Simulation summary

Al4CuNi2 (#166) was studied in DFT (PBEsol) (remark: without LO-TO splitting), where its highest phonon wavenumber at q = 0 (without LO–TO splitting) equals 332 cm^-1. Within EV93, MnTaSe5 (#11) (remark: not the ground state) is found to have a net magnetization of 0.5 μB/atom. GeBi2Te4 (R-3m) was studied in TASK, where its conduction-band effective mass equals 0.22 m_0. Within PET-OMAD-S+D3(BJ) (machine-learned potential), SnCu2S2Se (#36) is found to have a ΔE_f of -0.3 eV atom⁻¹. Within DFT-LDA, Sn2V3TiGe2 (#156) is found to have a ΔE_f of -0.1 eV atom⁻¹. Within HSE06 hybrid DFT, Al2PAs (P-4m2) is found to have a crystal density of 3.070 g cm⁻³ and an avg. NN distance r_NN of 2.399 Å. Within r2SCAN+D3(BJ), Lu2GeBr2 (#164) (remark: doubtful: the gap is so narrow that the bands may be inverted) is found to have a conduction-band effective mass of 0.28 m_0. Within AM05+U, VPbO3 (#11) is found to have a highest spin moment of any atom of 1.056 Bohr magnetons. Within MACE-MPA-0 (machine-learned potential), YFeGe2 (Cmcm) is found to have a ΔE_f of -0.5 eV atom⁻¹. Within r2SCAN meta-GGA, ZrTa2Ti3Ge2Si (Amm2) is found to have a crystal density of 8.547 g cm⁻³, an avg. NN distance r_NN of 2.608 Å, a length of lattice vector a of 3.656 Å, a length of lattice vector b of 11.94 Å, a lattice constant c of 6.853 Å and an average distance from the Ta site to its 11 nearest neighbors of 2.907 Å. InCo2Nb2 (#127) was studied in r2SCAN meta-GGA, where its average DOS within approximately ±0.2 eV of the Fermi level equals 0.702 states/eV per atom. Si3C4 (#12) (in the unit cell of Ge3C4) was studied in r2SCAN meta-GGA, where its conduction-band effective mass equals 0.44 m_0.